First-principles data

Compound & Symmetry & Method & Result \\
\hline
orthorhombic Rh$_{5}$Sn & Cmmm, No. 65 & r2SCAN & C$_{44}$ 132 GPa; C$_{55}$ 131 GPa; C$_{66}$ 117 GPa \\
monoclinic AuRh$_{2}$Te$_{3}$Y$_{6}$ & C2/m, No. 12 & r2SCAN+rVV10 & shortest Y–Rh distance 2.78 angstrom; shortest Y–Au distance 2.93 angstrom; shortest Y–Te distance 3.09 angstrom \\
Tl2SbCl5 & C2 & r2SCAN+rVV10 & m$_{e}$* 0.55 mₑ \\
trigonal Co$_{8}$Nb$_{3}$Pt & P3m1, No. 156 & r2SCAN & μ$_{0M}$ 1.05 T; spin polarization P at the Fermi energy -20 % \\
monoclinic Br$_{6}$CsIn$_{3}$K$_{2}$ & C2/m, No. 12 & r2SCAN+rVV10 & effective mass of conduction electrons along a direction inclined 17° to the reciprocal lattice vector a* 0.46 mₑ; m$_{e}$* at 17° from c 0.61 mₑ; electron effective mass along b 0.98 mₑ \\
tetragonal Bi$_{2}$HfMgNi$_{2}$ & I-42d, No. 122 & r2SCAN & K 99.0 GPa \\
monoclinic C$_{15}$H$_{8}$ClN$_{2}$O$_{3}$Re & C2/m, No. 12 & r2SCAN+rVV10 & average Bader volume per N atom 12.1 Å^3; average Bader volume per H atom 6.4 Å^3; average Bader volume per Re atom 13.7 Å^3; average Bader volume per C atom 10.2 Å^3; average Bader volume per O atom 18.7 Å^3; average Bader volume per Cl atom 35.7 Å^3 \\
tetragonal Ge$_{3}$La$_{2}$Pd$_{4}$Pt & P-4m2, No. 115 & r2SCAN & imaginary part of the dielectric constant due to interband transitions at 0.5 eV 73; imaginary part of the dielectric constant due to interband transitions at 0.75 eV 47; imaginary part of the dielectric constant due to interband transitions at 1 eV 29; imaginary part of the dielectric constant due to interband transitions at 1.25 eV 21; imaginary part of the dielectric constant due to interband transitions at 1.5 eV 16; imaginary part of the dielectric constant due to interband transitions at 2 eV 14 \\
MoRh2Al8 & Immm & r2SCAN & μ$_{0M}$ 0.038 T; spin polarization P at the Fermi energy 29 % \\
NbSbF10 & P-1 & r2SCAN+rVV10 & hole eff. mass (32° from [11−1]) 19 mₑ; hole eff. mass (13° from [011]) 35 mₑ \\
tetragonal Ca$_{2}$Ir$_{3}$P$_{4}$Rh & P-4m2, No. 115 & r2SCAN & average Bader volume per Ca atom 12.2 Å^3; average Bader volume per Rh atom 17.2 Å^3; average Bader volume per Ir atom 19.8 Å^3; average Bader volume per P atom 15.1 Å^3 \\
HfCo4Au & F-43m & r2SCAN & average Bader volume per Hf atom 12.7 Å^3; average Bader volume per Co atom 11.9 Å^3; average Bader volume per Au atom 19.3 Å^3 \\